Simulation summary

YSc2Zn [P4mm, no. 99], neutral scandium-site vacancy (13-fold site), relative to the pure elements, supercell of 32 atoms by PBEsol => E_form 1.92 eV
Y7Rh3 [P6_3mc, no. 186], neutral oxygen interstitial, in the yttrium-rich limit, using a cell of 40 atoms by PBEsol => E_form -5.32 eV
ordered TiSi0.5Ge0.5 [Pmmm, no. 47], neutral silicon-on-germanium antisite defect, relative to the pure elements, supercell of 32 atoms by PBEsol => E_form -0.19 eV
In4NP2As [Pm, no. 6], neutral indium-site vacancy (site 1 of 4), relative to the pure elements, supercell of 32 atoms by MACE-MPA-0 (machine-learned potential) => E_form 2.36 eV
BaAuAl6 [P4/mmm, no. 123], neutral aluminum-site vacancy (5-fold site), relative to the pure elements, supercell of 32 atoms by r2SCAN+SOC => E_form 1.51 eV
Rb2AsP2 [Fmmm, no. 69], neutral phosphorus-on-arsenic antisite defect, relative to the pure elements, supercell of 50 atoms by MS-PBEl (remark: doubtful: it includes the strain energy of another functional's geometry) => E_form -0.17 eV
AgInSe2O8 [C2/m], neutral O vacancy (site 3 of 3), 36-atom cell, from the pure elements by SevenNet-l3i5 (machine-learned potential) => E_form 0.90 eV
ZnAl5S8 [I-4m2], neutral S vacancy (next to 3 Al and 1 Zn), 28-atom cell, from the pure elements by r2SCAN+D4 (remark: doubtful: it includes the strain energy of another functional's geometry) => E_form 3.80 eV
ThCr2Si2-type LaCo2Si2, neutral silicon-site vacancy, relative to the pure elements, supercell of 25 atoms by MACE-MPA-0 (machine-learned potential) => E_form 3.21 eV
Pd9AgBi2 [P4/mmm, no. 123], neutral palladium-on-bismuth antisite defect, relative to the pure elements, supercell of 24 atoms by HSE06 (remark: doubtful: it includes the strain energy of another functional's geometry) => E_form 1.78 eV
ordered W0.5Mo0.5P1.25As0.75 [Cm, no. 8], neutral phosphorus-site vacancy (next to 2 Mo, 1 P and 2 W), relative to the pure elements, supercell of 36 atoms by r2SCAN => E_form 3.66 eV
Nb2InC MAX phase, neutral niobium-site vacancy, relative to the pure elements, supercell of 32 atoms by r2SCAN+rVV10 (remark: doubtful: it includes the strain energy of another functional's geometry) => E_form 3.13 eV
Ca2Y2Au3 [R-3m, no. 166], neutral calcium-site vacancy, relative to the pure elements, supercell of 28 atoms by MACE-MPA-0 (machine-learned potential) => E_form 1.63 eV
Mg4La2RhAg [Amm2, no. 38], neutral lanthanum-site vacancy (17-fold site), relative to the pure elements, supercell of 32 atoms by SevenNet-0 (machine-learned potential) => E_form 2.18 eV
Mg6ZnGa [Amm2, no. 38], neutral zinc-site vacancy, relative to the pure elements, supercell of 32 atoms by r2SCAN => E_form 0.86 eV
TiNbGa6 [P4/mmm, no. 123], neutral niobium-site vacancy, relative to the pure elements, supercell of 32 atoms by PET-OMat-S (machine-learned potential) => E_form 1.56 eV
Zr2TiMoC4 [C2/m, no. 12], neutral carbon-site vacancy (next to 1 Mo, 2 Ti and 3 Zr), relative to the pure elements, supercell of 32 atoms by PET-OMat-S (machine-learned potential) => E_form 0.40 eV
Ga2BP3 [P3m1, no. 156], neutral boron-site vacancy (site 1 of 2), relative to the pure elements, supercell of 48 atoms by LDA (remark: doubtful: it includes the strain energy of another functional's geometry) => E_form 1.41 eV
Pt2Cu [P3m1, no. 156], neutral platinum-site vacancy (site 1 of 4), in the platinum-rich limit, using a cell of 36 atoms by MS-B86bl (remark: doubtful: it includes the strain energy of another functional's geometry) => E_form 1.63 eV
Y8As3Te4Se [R-3m, no. 166], neutral tellurium-site vacancy (site 2 of 2), relative to the pure elements, supercell of 32 atoms by PBEsol => E_form 3.55 eV
TaNb2C3 [C2/m], neutral Nb vacancy (site 1 of 3), 36-atom cell, from the pure elements by r2SCAN+SOC => E_form 4.12 eV
ordered Ta7W0.5Mo0.5 [P4/mmm, no. 123], neutral hydrogen interstitial, relative to the pure elements, supercell of 32 atoms by r2SCAN => E_form -0.41 eV
Mg2CuInSe4 [Cm, no. 8], neutral selenium-site vacancy (next to 1 In and 3 Mg), relative to the pure elements, supercell of 32 atoms by SevenNet-0 (machine-learned potential) => E_form 3.40 eV
ZrTaC2 [P3m1, no. 156], neutral zirconium-site vacancy (site 2 of 3), relative to the pure elements, supercell of 36 atoms by BEEF-vdW (remark: doubtful: it includes the strain energy of another functional's geometry) => E_form 7.26 eV